Simulation summary

formula & case & functional & remark & net Pt gain per ALD cycle at a substrate temperature of 100 °C [atoms/nm²] & net Si gain per ALD cycle at a substrate temperature of 100 °C [atoms/nm²] \\
\hline
thermal ALD of PtSi on Si-terminated PtSi(011) (axes b < a < c) from PtF6, then SiCl4, then H2 & doses: 10 Pa for 2 s then 100 Pa for 10 s then 100 Pa for 10 s, with 5 s purges & a mean-field microkinetic model on optB88-vdW//rev-vdW-DF2 (worse than guessing on published processes) & this model missed its lab check; saturation is unsure, as dense layers rebuild the surface; self-limited growth, off the film's composition; not yet steady; the outcome rests on a by-product's vapour pressure, which is very unsure & 0.22 & 0.00 \\